Simulation summary

Formula & Space group & System & Theory & Result \\
\hline
CoCsS$_2$ & R3m, #160 & - & PBEsol & stiffness matrix element C13 34.87 GPa; stiffness matrix element C33 127.1 GPa; stiffness matrix element C44 33.63 GPa; ν (Hill average) 0.257; longitudinal wave speed c$_L$ in a polycrystal 4.896 km/s; speed of sound (shear waves, polycrystal) 2.799 km/s \\
Hg$_3$Mg$_2$S$_4$Se & I$\bar{4}$m2, #119 & - & PBEsol & stiffness matrix element C13 50.64 GPa; stiffness matrix element C33 65.51 GPa; stiffness matrix element C44 24.00 GPa; ν (Hill average) 0.370; longitudinal wave speed c$_L$ in a polycrystal 3.705 km/s; speed of sound (shear waves, polycrystal) 1.680 km/s \\
Fe$_3$OsTa$_4$ & P4/mmm, #123 & - & PBEsol & stiffness matrix element C13 203.4 GPa; stiffness matrix element C33 357.1 GPa; stiffness matrix element C44 86.19 GPa; largest local magnetic moment (spin contribution) 1.420 Bohr magnetons; ν (Hill average) 0.352; longitudinal wave speed c$_L$ in a polycrystal 4.837 km/s \\
Al$_5$As$_3$InP$_3$ & P3m1, #156 & - & PBEsol & stiffness matrix element C13 40.87 GPa; stiffness matrix element C33 147.2 GPa; stiffness matrix element C44 34.08 GPa; ν (Hill average) 0.278; hardness (Vickers, empirical estimate) 5.943 GPa; longitudinal wave speed c$_L$ in a polycrystal 6.051 km/s \\
Au3NbS3Se & R3m & - & PBEsol & stiffness matrix element C13 30.80 GPa; stiffness matrix element C33 59.62 GPa; stiffness matrix element C44 27.61 GPa; ν (Hill average) 0.281; longitudinal wave speed c$_L$ in a polycrystal 3.144 km/s; speed of sound (shear waves, polycrystal) 1.736 km/s \\
BeCd$_4$Te$_5$ & I$\bar{4}$, #82 & - & PBEsol & stiffness matrix element C13 37.41 GPa; stiffness matrix element C33 60.50 GPa; stiffness matrix element C44 23.71 GPa; ν (Hill average) 0.327; longitudinal wave speed c$_L$ in a polycrystal 3.413 km/s; speed of sound (shear waves, polycrystal) 1.730 km/s \\
AgAlTe$_4$Zn$_2$ & I$\bar{4}$2m, #121 & - & r²SCAN & stiffness matrix element C13 40.06 GPa; stiffness matrix element C33 66.45 GPa; stiffness matrix element C44 28.72 GPa; ν (Hill average) 0.310; longitudinal wave speed c$_L$ in a polycrystal 3.764 km/s; speed of sound (shear waves, polycrystal) 1.976 km/s \\
CaGaZn$_2$ & R$\bar{3}$m, #166 & same cell size and shape as CaCu$_2$Ga & r²SCAN & stiffness matrix element C13 43.68 GPa; stiffness matrix element C33 76.30 GPa; stiffness matrix element C44 27.72 GPa; ν (Hill average) 0.309; longitudinal wave speed c$_L$ in a polycrystal 4.581 km/s; speed of sound (shear waves, polycrystal) 2.408 km/s \\